First-principles data

[PBE0-D3(BJ)//ωB97X-D3(BJ)] dissociation of SnH2I into SnHI and H in the gas phase (remark: not checked against measurements): bond dissociation energy at 0 K = 1.60 eV
[optB88-vdW//rev-vdW-DF2] CCHCO(a) → CHC(a) + CO(a) on the iridium (111) surface (remark: not checked against measurements): reaction energy (each species adsorbed separately) = -0.43 eV
[r2SCAN+rVV10] amorphous SiO2 with 4.1 OH/nm², band of the antisymmetric deformation of CH3 bonded to N (the lower in wavenumber of 2 such; 2 modes per cell) at the reacting site after the step O-H* + O-Hf(NEtMe)3* → (O)2Hf(NEtMe)2* + HNEtMe (earlier: Hf(NEtMe)4 binds at O-H and loses NEtMe as HNEtMe), 1.5 nm² per periodic cell (remark: such values missed their lab check in r2SCAN+rVV10; one small patch, and a learned potential made the glass; the product may have lower forms): harmonic wavenumber (intensity-weighted mean) = 1454 cm-1, harmonic wavenumber with D in place of H = 1045 cm-1
[RPBE] Al3Nb (I4/mmm), substitutional Mg on the Nb site (Mg_Nb), tetragonal D0_22-ordered, space group I4/mmm (No. 139) (remark: not checked against measurements; may not be converged with the cell's size): formation energy relative to that of Mg's most stable site (extreme Al-rich limit, where a native defect costs no energy) = 0.00 eV, formation energy relative to that of Mg's most stable site (extreme Nb-rich limit, where a native defect costs no energy) = 2.85 eV, formation energy relative to that of Mg's most stable site (chemical potentials midway between their two extremes) = 0.94 eV
[DFT (r2SCAN)] amorphous InGaZnO4 of low density (4.75 g/cm³), O atom (bonded to 1 In, 1 Ga and 2 Zn; 3.51 Å from the defect) at interstitial H (charge -1; as a hydroxyl; nearest metals Zn at 2.4 Å, Zn at 2.4 Å, Zn at 2.5 Å, Zn at 2.5 Å and Ga at 2.6 Å) (remark: such values missed their lab check; a learned potential made the glass; it may ionize in a larger cell; metals trap two of the electrons, and in HSE06 such forms are almost never as stable as charge +1; the sign means little, as η is near 1): quadrupole coupling C_Q of ¹⁷O = 3.31 MHz, field-gradient asymmetry η = 0.93
[RPBE//PBE0-D3(BJ)] gas-phase reaction Al(CH2CHCH2)(N(CH3)2)2 → Al(CH2CHCH)(N(CH3)2) + HN(CH3)2 (remark: not checked against measurements): reaction enthalpy at 298 K = 127.2 kJ/mol
[PBE0-D3(BJ)//ωB97X-D3(BJ)] the gas-phase dissociative electron attachment e⁻ + Ge(OH)(dmap) → Ge(OH)⁻ + dmap, dmap: 1-dimethylamino-2-propoxo (remark: not checked against measurements): thermochemical threshold energy at 0 K = 3.57 eV
[RPA+rSE@PBEsol//r2SCAN+rVV10] TiCl4/r-TiO2(110) (clean), non-dissociative adsorption, θ = 0.87 nm⁻² (remark: not checked against measurements; depends on the slab's thickness; at best metastable, as a reacted form is lower in r2SCAN+rVV10): adsorption energy (negative if bound) = -0.90 eV
[optB88-vdW//rev-vdW-DF2] CHCHCCHC on the Si-terminated C49-TiSi2(021) surface (a < c < b) (remark: the same calculation in rev-vdW-DF2 missed its lab check): formation energy (against CH4(g) and H2(g)) = 5.28 eV
[DFT (r2SCAN)] In-Ga-Zn oxide (amorphous, 3:1:1 metal atomic ratio), O atom (bonded to 3 In and 1 Ga; 2.88 Å from the defect) at interstitial H (charge +1; as a hydroxyl; nearest metals In at 2.4 Å, In at 2.8 Å, Zn at 2.8 Å, In at 2.8 Å and In at 2.9 Å) (remark: not checked against measurements; a learned potential made the glass; without the cell's charged background, about 0.2 eV higher per unit of positive charge; with the core hole its sign may differ): initial-state O 1s binding-energy shift (relative to its element's mean in the defect-free film) = 0.78 eV, initial-state O 1s binding-energy shift (relative to the same atom without the defect) = 0.22 eV
[DFT (r2SCAN)] amorphous In-Ga-Zn oxide (In:Ga:Zn = 1:3:2), O atom (bonded to 1 In and 2 Ga; 3.12 Å from the defect) at an O vacancy (charge +2; the missing O was bonded to 2 In and 2 Zn; nearest metals In at 2.0 Å, In at 2.2 Å, Zn at 2.7 Å, Zn at 3.2 Å and Zn at 3.7 Å) (remark: not checked against measurements; a learned potential made the glass; without the cell's charged background, about 0.2 eV higher per unit of positive charge; with the core hole its sign may differ): initial-state O 1s binding-energy shift (relative to its element's mean in the defect-free film) = 0.35 eV, initial-state O 1s binding-energy shift (relative to the same atom without the defect) = 0.24 eV
[r2SCAN+rVV10] polar o-phase (Pca21) HfO2 (011) film with 12 layers of metal ions and vacuum on both sides, polar axis: c, supercell: 1×2, negative-to-positive face transfer: 1 O²⁻ per 74 Å² (remark: not checked against measurements): mean bond length of O bound to 2 cations (at the polarization's positive face) = 2.01 Å, mean Bader charge of O bound to 2 cations (at the polarization's positive face) = -1.29 e, mean bond length of O bound to 3 cations (at the polarization's positive face) = 2.13 Å, mean Bader charge of O bound to 3 cations (at the polarization's positive face) = -1.31 e
[optB88-vdW] CsCl-type RuSi: change in relaxed volume from rev-vdW-DF2's = 1.5 %
[rev-vdW-DF2] atomic C coadsorbed with 6.0 preadsorbed CO per nm² on Rh(111), slab cell with a surface area of 1.01 nm²: shortest bond from adsorbate C to surface Rh = 1.87 Å
[LDA + Kubo-Greenwood on PBEsol geometries] Al3Li (Pm-3m), antisite disorder, long-range order parameter 0.74, where 1 is ordered and 0 random, atoms at rest, averaged over directions (remark: not checked against measurements): residual resistivity = 18.1 μΩ cm
[HSE06-D3(BJ)//r2SCAN+rVV10] amorphous AlOF, reaction Al* + F* + HBr(g) → AlBr* + HF(g) at a top Al atom (originally bonded to 4 F and 2 O), after surface restructuring, in a cell of 1.39 nm² (remark: not checked against measurements; one site of one small amorphous model): reaction energy of the ligand's uptake = 0.04 eV
[harmonic transition-state theory on rev-vdW-DF2] the reaction Cu(acac)* → Cu* + acac* on Al-terminated θ-CuAl2(001), acac: acetylacetonate (remark: this method missed its lab check on barriers; the surface itself rearranges; the saddle has no imaginary mode on a rigid slab): log10 of the forward rate constant in s⁻¹ (200 °C) = 10.2, log10 of the forward rate constant in s⁻¹ (300 °C) = 10.6, log10 of the forward rate constant in s⁻¹ (400 °C) = 11.0, log10 of the backward rate constant in s⁻¹ (300 °C, per site at unit coverages) = 8.3
[ωB97X-D3(BJ)] gaseous InBr2⁻, singlet, anion of: indium dibromide: Hirshfeld charge on the In atom = 0.01 e, Hirshfeld charge on each Br atom = -0.51 e
[B2GP-PLYP-D3(BJ)//ωB97X-D3(BJ)] gaseous RhCl(OH)⁺, triplet, cation of: chloro(hydroxo)rhodium (remark: the singlet is spin-contaminated, so the true gap may differ much): electronic energy of the singlet relative to the triplet = 0.20 eV
[DFT-PBEsol] rocksalt-structured GaN with 4.17% of its cation sites taken by Zn and 2.08% by Ta, fully relaxed, single Ga45Zn2TaN48 SQS (remark: not checked against measurements): lattice constant a = 4.232 Å
[r2SCAN on HSE06 geometries] 4H-SiC (P63mc), interstitial Ti, 4H polytype, charge 0, spin 1, about Cs symmetry, nucleus: Ti with 6 C at 2.13 to 2.36 Å and 6 Si at 2.20 to 2.46 Å, part of the defect and with the most spin (remark: the ground state is unsure): net spin on the atom (in its Voronoi cell) = 0.973 electrons
[HSE06//r2SCAN+rVV10] initially bare monoclinic ZrO2 (-111) surface at a HBr coverage of 1.5 nm⁻², 1.33 nm² slab cell: highest occupied level of the slab (relative to vacuum) = -7.53 eV, lowest unoccupied level of the slab (relative to vacuum) = -2.67 eV
[r2SCAN-D4//ωB97X-D3(BJ)] CF3⁺ + Si(CF3) + 2e⁻ fragmentation channel of gas-phase Si(CF3)2 under electron impact (remark: not checked against measurements): thermochemical threshold energy at 0 K = 11.86 eV
[PBEsol + Boltzmann transport with a constant mean free path] La4Rh3 (I-43d), relaxed using the r2SCAN functional (remark: not checked against measurements): transverse orbital magnetoresistance Δρ/ρ (averaged over three axes, with field times mean free path at 100 T nm) = 2.7 %, transverse orbital magnetoresistance Δρ/ρ (averaged over three axes, with field times mean free path at 1000 T nm) = 62 %, longitudinal orbital magnetoresistance Δρ/ρ (averaged over three axes, with field times mean free path at 100 T nm) = 1.5 %, longitudinal orbital magnetoresistance Δρ/ρ (averaged over three axes, with field times mean free path at 1000 T nm) = 15 %
[LAK on r2SCAN geometries] amorphous ternary oxide containing indium and zinc in a mole ratio of 1 to 3, Zn atom (bonded to 4 O; 2.90 Å from the defect) at an O vacancy holding one H (charge -1; as H on metal; the missing O was bonded to 1 In and 3 Zn; nearest metals Zn at 1.5 Å, Zn at 2.0 Å, Zn at 2.1 Å, In at 2.1 Å and In at 3.5 Å) (remark: such values missed their lab check; a learned potential made the glass; it may ionize in a larger cell; metals trap two of the electrons, and in HSE06 such forms are almost never as stable as charge +1): quadrupole coupling C_Q of ⁶⁷Zn = 17.5 MHz
[DFT (r2SCAN)] NaCl-type GaN with Gd substituting 4.17% of the cations, fully relaxed, single Ga46Gd2N48 SQS (remark: not checked against measurements): lattice constant a = 4.262 Å
[HISS] a-InGaZnO (In:Ga:Zn = 1:1:2) with one O atom replaced by Cl, O site whose first coordination shell was Zn at 1.93, 2.01 and 2.11 Å plus In at 2.08 Å (remark: a learned potential made the glass; not checked against measurements; one site in one model): reaction energy of filling the O vacancy (negative if favourable) (from ½Cl2, charge 0 when empty and +1 when filled, Fermi level at the conduction band minimum) = -1.26 eV, reaction energy of filling the O vacancy (negative if favourable) (from ½Cl2, charge +2 when empty and +1 when filled, Fermi level at the conduction band minimum) = -2.94 eV
[DD-PBE0] a-InGaZnO (In:Ga:Zn = 4:1:1) with one O atom replaced by F, at the oxygen site whose three bonds to indium measured 2.08, 2.12 and 2.13 Å before defect formation (remark: a learned potential made the glass; not checked against measurements; one site in one model; the ion has left its site, so it's more like an interstitial near a neutral vacancy; includes a lasting rearrangement of the glass): transition level below conduction band (+1/-1) = -0.53 eV
[r2SCAN+rVV10] clean MgO(100) surface, surface Mg atom (bonded to 5 O; 2.2 Å below the adsorbate-free surface's top heavy atom) beside intact adsorbed Si2Cl6, θ = 0.71 nm⁻² (remark: a bond of the surface opens): shortest bond length Mg-O = 2.01 Å, longest bond length Mg-O = 2.07 Å
[rev-vdW-DF2] Si0.5Ge0.5(100), with OH on each dimer's Si and H on its Ge, on alternate sides of the row, band of the Ge-H stretch of GeH bonded to Ge and two Si (mixed with the Ge-H stretch of GeH bonded to two Ge and Si; 2 modes per cell), 1.2 nm² per periodic cell (remark: one random arrangement of the alloy): harmonic wavenumber (intensity-weighted mean) = 1947 cm-1
[HSE06 on r2SCAN+rVV10 geometries] a 3-layer stack of WS2 in AbA BcB CbC stacking, sites lettered from the bottom, anions in capitals (remark: not checked against measurements): calculated band gap = 1.77 eV
[transition-state theory on HSE06-D3(BJ)//r2SCAN+rVV10] native cobalt oxide, modelled as wurtzite CoO(0001) with 5.7 bridging OH/nm², butylphosphonic acid adsorbed, in-plane cell area 1.40 nm² (remark: not checked against measurements): Arrhenius activation energy of molecular desorption (250 °C) = 2.18 eV, log10 of the rate constant of molecular desorption in s⁻¹ (150 °C) = -5.0, log10 of the rate constant of molecular desorption in s⁻¹ (250 °C) = 0.0, log10 of the rate constant of molecular desorption in s⁻¹ (350 °C) = 3.3, log10 of the rate constant of molecular desorption in s⁻¹ (450 °C) = 5.7